DFT results

Task: estimate the PBE0-D3(BJ)//ωB97X-D3(BJ) result for the gas-phase DEA reaction AsClBr + e⁻ → AsCl + Br⁻ (remark: not checked against measurements).
Answer: thermochemical threshold energy at 0 K -0.57 eV

Task: estimate the r2SCAN-D4//ωB97X-D3(BJ) result for the gas-phase ion-pair formation e⁻ + ZrCl4(NHMe2) → ZrCl3(NHMe2)⁺ + Cl⁻ + e⁻ (remark: not checked against measurements).
Answer: thermochemical threshold energy at 0 K 7.06 eV

Task: estimate the ωB97M-V//ωB97X-D3(BJ) result for dissociative electron capture by gaseous Co(O)H$_{2}$ to give CoH$_{2}$⁻ and atomic oxygen (remark: not checked against measurements; unsure, as CCSD(T) disagrees; the double hybrid and the other functionals disagree; a species has a lower, rearranged form; the neutral has a lower form).
Answer: thermochemical threshold energy at 0 K 1.22 eV

Q: What does r2SCAN-D4//ωB97X-D3(BJ) give for the gas-phase dissociative ionization e⁻ + CH2=C=O → CO + CH2⁺ + 2 e⁻ (parent molecule: ketene)?
A: The thermochemical threshold energy at 0 K is 14.10 eV.